First-principles data

According to DFT-r2SCAN, wz-CdSe (P6_3mc) with 2.78% Al substitution on the Cd sublattice, 4.9×10²⁰ cm⁻³ (non-SOC calculation, ordered array of charge-neutral dopants, undoped r2SCAN+rVV10 cell parameters) (remark: not checked against measurements) has a calculated band gap Eg of the undoped host of 1.120 eV.
At the LAK on r2SCAN geometries level, GaAlAs2 (P-4m2) with Cd on 6.25% of the Al sites (6.8×10²⁰ cm⁻³) (ordered alloy, periodic array of neutral dopants, at the undoped r2SCAN lattice, no spin-orbit coupling) (remark: not checked against measurements) shows a calculated band gap Eg of the undoped host of 1.811 eV.